Computed values

crystal; symmetry; functional; remark; magnetic moment [μB/atom]
bcc Nb; -; r2SCAN; -; 0.00
CdZnS2; Pna21; r2SCAN+rVV10; -; 0.00
Cu₃Bi₂Cs₃O₆; #166; r2SCAN+rVV10; -; 0.00
Ir₂Ca₂NaO₇; #36; r2SCAN+rVV10; the magnetic order is undecided; 0.25
PtScP; #186; r2SCAN; -; 0.00
RuSrSi; #198; r2SCAN; -; 0.00
GaBrCl; #12; rev-vdW-DF2; -; 0.00
GeSbTe₂I; #150; r2SCAN+rVV10; -; 0.00
TaTiGdO₆; #30; r2SCAN; -; 0.00
ThCu; Cmcm; r2SCAN; -; 0.00
Cu2Pt2Ru3IrO16; Imm2; r2SCAN; the magnetic order is undecided; 0.05
Cu3Mg5TaN6; C2; r2SCAN; -; 0.00
Hg₄Hf₆C₅; #164; r2SCAN; -; 0.00
La₄Sb₃Te; #47; r2SCAN+rVV10; -; 0.00
La15TcO16Se4S8; Pm; r2SCAN; the magnetic order is undecided; 0.09
La₂Si₃; #63; r2SCAN; the magnetic order is undecided; 0.04